compound & system & method & remark & result \\
\hline
bare monoclinic HfO2(-111) & F atom (bonded to Hf of the surface) of reacted SiMe3F (split into C3H9Si (on O) and F (on Hf)), coverage 0.76 per nm² & PBEsol ΔSCF on r2SCAN+rVV10 geometries & not checked against measurements; other products may be lower & core-level F 1s binding-energy shift (relative to F bonded to Si in gaseous SiMe3F) -2.64 eV \\
a free-standing (110) film of 6 cation layers cut from rutile (P42/mnm) TiO2 & 2×1 cell, bare, doped with 1 Mg for Ti and 1 O vacancy per 38 Å² cell, dopants in the outermost cation layer & r2SCAN on r2SCAN+rVV10 geometries & the same calculation in r2SCAN+rVV10 missed its lab check & magnesium segregation energy relative to the mid-slab position, negative values favorable -0.381 eV per Mg \\